Calculated properties

PBEsol on HSE06 geometries run on diamond cubic Si (#227), C_Si-Co_i complex, charge 0, spin 1/2, about C2v symmetry, nucleus: Si with 4 Si at 2.33 to 2.40 Å and 1 Co at 2.34 Å, 2.34 Å from the atom with the most spin, mean of 2 alike finished: Voronoi spin population of the atom = 0.032 electrons